Computed values

[one-shot HSE06 on r²SCAN+rVV10 orbitals and geometries] unsupported 3-cation-layer (101) slab cleaved from ferroelectric o-HfO2 (Pca21), bulk polarization along c, pristine surfaces, named by the polarization of the unrelaxed slab (remark: not checked against measurements; the film left that phase as it relaxed, and what it became depends on the search): surface excess energy per unit area relative to the parent crystal, averaged over both sides = 1.576 J/m², energy with respect to the bulk monoclinic (P21/c) phase = 1265.3 meV per cation
[r²SCAN on r²SCAN+rVV10 geometries] unsupported 5-cation-layer (111) slab cleaved from ferroelectric o-ZrO2 (Pca21), polar axis: c, in-plane lattice: relaxed, reference area: as cut, adsorbates: none (remark: not checked against measurements; includes the effect of the field from its faces' net charge): surface excess energy per unit area relative to the parent crystal, averaged over both sides = 1.329 J/m², energy with respect to the bulk monoclinic (P21/c) phase = 429.6 meV per cation